We ran HSE06 hybrid DFT on Mg3O14P2Pb3Te (P321, No. 150) and found that its theoretical widest band gap in the vicinity of the Fermi level is 4.774 eV and its theoretical energy of the lowest unoccupied state relative to the highest occupied state is 4.774 eV. Measurements on Mg3O14P2Pb3Te (P321) find a band gap of 4.96 eV (trigonal).

We ran HISS on a neutral In-on-Ga antisite (site 1 of 3) in In4Ga3N7 (R3m) (42-atom cell) and found that its theoretical widest band gap in the vicinity of the Fermi level is 1.674 eV and its theoretical energy of the lowest unoccupied state relative to the highest occupied state is 1.674 eV.

We ran optB86b-vdW on a selenium dopant on a chlorine site (SeCl) in CsYSnCl6 (cesium yttrium tin chloride) (P312, No. 149) (16.7% Se-doped) and found that its theoretical widest band gap in the vicinity of the Fermi level is 2.604 eV and its theoretical energy of the lowest unoccupied state relative to the highest occupied state is 0.000 eV.

We ran TPSSh on a selenium dopant on a tellurium site (SeTe) (site 5 of 7) in Bi2S2Sb4Te7 (P3m1, No. 156) (1-in-21 replacement) and found that its theoretical widest band gap in the vicinity of the Fermi level is 0.524 eV and its theoretical energy of the lowest unoccupied state relative to the highest occupied state is 0.524 eV.